{"formula": "Mg4IrAgSn2", "sg": "P-6m2", "xc": "MS-PBEl", "DOS near E_F (about ±0.2 eV) [states/eV per atom]": 0.246}
{"formula": "2H-tungsten(IV) telluride", "case": "(0001)-plane biaxial strain: +2.4%, cell clamped out of plane", "xc": "r2SCAN+rVV10", "energy relative to the unstrained structure [meV/atom]": 14.70, "half-trace of the in-plane stress tensor (compression negative) [GPa]": 3.653}